tetragonal BaPbO<sub>2</sub> (P4/mmm, No. 123); HISS; electron band mass 0.23 m0
Y2ScHf3Ir6 (Immm); rVV10+SOC; atomic volume 19 Å³/atom
carbon dioxide-III (Cmce, No. 64), under 6 GPa pressure; DD-r2SCANH; calculated VBM–CBM gap 11.4 eV
Bi2Ta2O7 (Fd-3m), on the lattice of Bi2Ir2O7; HSE; calculated VBM–CBM gap 0.0 eV